| crystal | space group | method | VLT (10 nm film) [%] |
|---|---|---|---|
| hexagonal magnesium ruthenium silicide Mg2RuSi | No. 194 | r2SCAN | 36 |
| alpha-AlLuB4 | - | r2SCAN | 36 |
| CaPdP | P-6m2 | r2SCAN | 40 |
| tetragonal InAg2TeSe4 | No. 119 | r2SCAN | 32 |
| tetragonal strontium rhodium bismuth nitride Sr2RhBiN | No. 123 | r²SCAN+rVV10 | 46 |
| tetragonal gallium tin sulfide GaSnS2 | No. 140 | r2SCAN | 67 |
| tetragonal strontium platinum nitride SrPtN | No. 123 | r2SCAN | 53 |
| rhombohedral Sc2CSb | No. 166 | r2SCAN | 31 |
| Ba2Rh3 | P-3m1 | r²SCAN+rVV10 | 32 |
| orthorhombic copper zinc antimonide CuZnSb2 | No. 38 | r2SCAN | 29 |
| tetragonal barium gold aluminum germanide BaAuAlGe2 | No. 107 | r2SCAN | 31 |
| hexagonal calcium platinum arsenide CaPtAs | No. 187 | r2SCAN | 47 |